Simulation summary

We ran optB86b-vdW on the (110) surface of TiW2Mn (space group F-43m) (10.8 Å film) and found that its work function is 4.88 eV. When NaAgGa2Se4 (space group I-4) is calculated with LDA, the bulk modulus B is 52 GPa. When a rhodium atom occupying a calcium lattice site (Rh_Ca) in Al₂CaO₄ (space group P2₁/m) (1 in 4) is calculated with TM (remark: doubtful: it includes the strain energy of another functional's geometry), the ΔE_sub is 7.55 eV. When a neutral platinum vacancy defect (v_Pt) in L12 Cu₃Pt (32-atom cell, Cu-rich) is calculated with PBEsol, the defect formation energy is 1.51 eV.